crystal & case & theory & remark & result \\
\hline
amorphous In-Ga-Zn oxide (In:Ga:Zn = 2:3:1) & O atom (of a hydroxyl; neighbours Ga at 1.85 Å (which has 4 O), In at 2.21 Å (6 O); H at 1.000 Å; 1.0 Å from the defect) at interstitial H (charge +1; as a hydroxyl; nearest metals Ga at 2.4 Å, In at 2.6 Å, In at 2.9 Å, Zn at 3.0 Å and Ga at 3.1 Å), 1 eV broadening, energy scale calibrated to ZnO's measured peak & LAK with a full core hole on r2SCAN geometries & not checked against measurements; a learned potential made the glass; includes a lasting rearrangement of the glass & oxygen K-edge photoabsorption cross section at peak 1 of 3 0.84 Mb; σ$_{abs}$ at O K-edge peak 2 of 3 1.30 Mb; O K-edge XANES peak cross-section (peak 3 of 3) 0.56 Mb \\
amorphous In-Ga-Zn oxide (In:Ga:Zn = 1:4:1) & 10 non-hydroxyl O atoms (those within 4 Å of the defect) at interstitial H (charge -1; as a hydroxyl; nearest metals Ga at 2.5 Å, Ga at 2.7 Å, In at 2.7 Å, In at 2.7 Å and Zn at 2.8 Å) & r²SCAN & not checked against measurements; a learned potential made the glass; metals trap two of the electrons, and in HSE06 such forms are almost never as stable as charge +1; includes a lasting rearrangement of the glass; without the cell's charged background, about 0.2 eV higher per unit of positive charge & site-averaged initial-state O 1s CLBE shift relative to the same sites without the defect -0.15 eV \\
N on O's site with added H near the interface of amorphous HfO2 on amorphous In2O3 & 2.3 Å into the amorphous In2O3 from interface 1 & HSE & one site in one model; the passivant doesn't stay bonded at the defect & integrated spin density in charge state +3 1 Bohr magnetons; Hirshfeld spin moment of the N atom carrying the most spin, charge state +3 0.54 Bohr magnetons \\
IrCl(CO)$_2$···CH$_4$ precursor complex on the gas-phase oxidative-addition pathway to IrH(CH$_3$)Cl(CO)$_2$ & spin multiplicity 1 & r2SCAN-D4//ωB97X-D3(BJ) & not checked against measurements & H − H(separated reactants) at 298 K -30.8 kJ mol⁻¹ \\
Si(100)-(2×1), with one OH and one H on each dimer, and every OH on the same side of the row & band of the bend of OH bonded to Hf and Si (one mode per cell) at the reacting site before the step O-H* + O-HfCl3* → (O)2HfCl2* + HCl (earlier: HfCl4 binds at O-H and loses Cl as HCl), 1.2 nm² cell & rev-vdW-DF2 & not checked against measurements & per-cell infrared absorption intensity for light polarized normal to the surface 100 km/mol \\
adsorbate-free α-Al$_2$O$_3$(0001) & recoil ejection of Al from the surface, outermost Al held by 3 Al-O bonds to the surface, knocked at 50° to the outward normal with a random open azimuth, 24.06 eV recoil, single trajectory, 1.37 nm² slab cell, 0 K & r2SCAN molecular dynamics & - & force on aluminum directed back towards the surface at 6.42 fs -0.75 eV/Å; force on aluminum directed back towards the surface at 11.98 fs 3.33 eV/Å; force on aluminum directed back towards the surface at 18.84 fs 5.25 eV/Å; force on aluminum directed back towards the surface at 26.41 fs 2.72 eV/Å; force on aluminum directed back towards the surface at 35.58 fs 2.46 eV/Å; force on aluminum directed back towards the surface at 45.47 fs 1.78 eV/Å \\
HfO$_2$ on SiO$_2$/Si(110) & O atom (bonded to 1 Si at 1.59 Å and 1 Hf at 1.97 Å with an angle of 129°; 3.0 Å from the defect's centre; 0.3 Å into the amorphous SiO2 from the SiO2/HfO2 interface nearest the channel's upper face) at an O vacancy (charge 0; 0.9 Å into the amorphous HfO2 from the SiO2/HfO2 interface nearest the channel's upper face) in a stack & HSE06 ΔSCF & atoms' shifts narrowly missed their lab check; one small model of the interface & ΔE$_B$(O 1s) relative to the same atom in the defect-free system -0.04 eV \\
bare GaAs(110) & O atom (bonded to H and C) of intact adsorbed hexafluoroacetylacetone (enol), coverage 0.74 per nm² & HSE06 ΔSCF on r2SCAN+rVV10 geometries & not checked against measurements & O 1s CLS relative to the O bonded to H and C in gas-phase hexafluoroacetylacetone (Hhfac) -3.07 eV \\